With RPBE, we obtain for H diffusion along the coincidence interface of Mo(001) with TiN(001) (matched at 8:9 surface cells, rotated by 45°, TiN strained by -0.7% and -0.7%) (remark: the same calculation in r2SCAN missed its lab check; an idealized interface) an E_seg relative to the most stable bulk Mo site (negative = bound) of -0.71 eV.
With r2SCAN meta-GGA, we obtain for the Ag impurity in a Σ3(110) twist boundary of BCC Mo (1.19 solute atoms per nm²) (remark: this method missed its lab check) a lowest segregation energy E_seg,min with respect to the most stable solute site in bulk Mo (negative if bound) of -0.33 eV.